First-principles data

compound	symmetry	case	functional	result
(1 2 3) triclinic Li7 Nb1 O6 surface	P1	-	DFT (r2SCAN)	surface energy σ 0.94 J/m2
hexagonal HgS (mercuric sulfide)	P6$_3$mc	temperature: 300	Boltzmann equation in PET-MAD, on a structure that the potential relaxed and DFT didn't	average fractional linewidth Γ/ω at room temperature from the phonon BTE with an ML potential 11.32 %